compound, symmetry, system, functional, remark, result
SrBrI, P4/nmm, -, DFT (r2SCAN), without LO-TO splitting, highest phonon wavenumber at q = 0 (without LO–TO splitting) 146 1/cm
La2Ru2GeSi, #99, at 6 GPa, PET-OMAD-S (machine-learned potential), -, lowest optical-branch frequency at the BZ center (negative for an imaginary mode) 86.36 1/cm
Lu2AlSn3O6, C2/m, -, MACE-MPA-0 (machine-learned potential), -, polycrystalline shear modulus in the Voigt-Reuss-Hill approximation 50.65 GPa; isotropic Young's modulus in the Voigt–Reuss–Hill (VRH) scheme 132.0 GPa; ν (Hill average) 0.303; longitudinal acoustic velocity (polycrystalline average) 4.861 km s⁻¹; shear sound speed (polycrystalline) 2.585 km s⁻¹; elastic-constant Debye temperature TD 347.7 K
Mn2HgSeTe2, #8, -, AM05, not the ground state, largest on-site spin moment 4.314 Bohr magnetons
Li5Pt, #189, -, vdW-DF3-opt2, without LO-TO splitting, highest phonon wavenumber at q = 0 (without LO–TO splitting) 455 1/cm
Fr2RbH3, #139, "-3% biaxial strain in the (100) plane, other dimensions held", revTPSS, -, energy relative to the unstrained structure 5.056 meV atom⁻¹; average in-plane stress (tensile positive) -0.814 GPa
Na4Br3F, Pm-3m, -, DFT (LDA), -, electron band mass 0.35 m_0
Ca6HfS8, #225, -, DFT (PBEsol), -, bulk modulus K 55 GPa